Calculated properties

We ran r2SCAN meta-GGA on Pb₄SnSe₅ (space group R3̄m, #166) and found that its theoretical widest gap near the Fermi level is 0.411 eV and its theoretical gap between filled and empty levels is 0.411 eV. We ran GW (G0W0@PBEsol) on a neutral tellurium interstitial (Teᵢ) in SrLaAgS₂Te (space group Cmcm, #63) (36-site supercell) and found that its theoretical widest gap near the Fermi level is 1.907 eV and its theoretical gap between filled and empty levels is 1.907 eV. When a neutral vanadium vacancy defect (Va_V) in Ca₂VO₃ (space group Immm, #71) (36-site supercell) is calculated with r2SCAN meta-GGA (remark: doubtful), the theoretical widest gap near the Fermi level is 0.997 eV. We ran r2SCAN50 on arsenic substituting for nitrogen (As_N) in ZnGaNO (space group Pca2₁, #29) (1 of 8 replaced) and found that its theoretical widest gap near the Fermi level is 5.051 eV and its theoretical gap between filled and empty levels is 5.051 eV. We ran RS-DDH on NaGaO₂ (sodium metagallate) (space group I4̄2d, #122) and found that its theoretical widest gap near the Fermi level is 5.731 eV and its theoretical gap between filled and empty levels is 5.731 eV. When a neutral Nb vacancy in a sheet of InNbO3 (30-atom cell) is calculated with DFT (PBEsol) (remark: doubtful), the theoretical widest gap near the Fermi level is 0.960 eV. When neutral arsenic on the phosphorus site (As_P) (site 3 of 3) in In₆P₅As (space group C2, #5) (36-site supercell) is calculated with DD-PBE0, the theoretical widest gap near the Fermi level is 0.938 eV and the theoretical gap between filled and empty levels is 0.938 eV. When LiNbO3-type ZnTiO3 (space group R3c) is calculated with B1WC, the theoretical widest gap near the Fermi level is 4.384 eV and the theoretical gap between filled and empty levels is 4.384 eV. In the lab, ZnTiO3 (R-3) shows a band gap of 3.1 eV. When In4GaAl2As7 (space group R3m) is calculated with HSE06 hybrid DFT, the theoretical widest gap near the Fermi level is 0.703 eV and the theoretical gap between filled and empty levels is 0.703 eV. When Cd₄MnSe₄Te (space group I4̄, #82) is calculated with HSE06 hybrid DFT, the theoretical widest gap near the Fermi level is 1.536 eV, the theoretical gap between filled and empty levels is 1.536 eV and the largest spin moment on one atom is 4.480 μB. We ran mTASK on a neutral Se vacancy (site 5 of 5) in Cs2PSe5 (space group P-1) (32-atom cell) and found that its theoretical widest gap near the Fermi level is 2.152 eV and its theoretical gap between filled and empty levels is 2.152 eV. We ran DFT (PBEsol) on BaGa₂O₄ (barium gallate) (space group Ama2, #40) and found that its theoretical widest gap near the Fermi level is 3.060 eV and its theoretical gap between filled and empty levels is 3.060 eV. When Sr₃GeO (space group Imma, #74) is calculated with HSE06 hybrid DFT, the theoretical widest gap near the Fermi level is 0.624 eV and the theoretical gap between filled and empty levels is 0.624 eV. When copper substituting for tantalum (Cu_Ta) in LaTaO₄ (lanthanum orthotantalate) (space group Cmc2₁, #36) (1 of 4 replaced) is calculated with HISS, the theoretical widest gap near the Fermi level is 3.481 eV and the theoretical gap between filled and empty levels is 1.857 eV. We ran r2SCAN meta-GGA on Ca₃TaN₃ (space group Cmcm, #63) and found that its theoretical widest gap near the Fermi level is 0.961 eV and its theoretical gap between filled and empty levels is 0.961 eV. When magnesium substituting for cobalt (Mg_Co) in La₂CoAlO₆ (space group R3̄, #148) (1 of 4 replaced) is calculated with HSE06 hybrid DFT (remark: doubtful: the cells may be in different spin or electronic states, so their differences needn't come from the stated change), the theoretical widest gap near the Fermi level is 3.238 eV.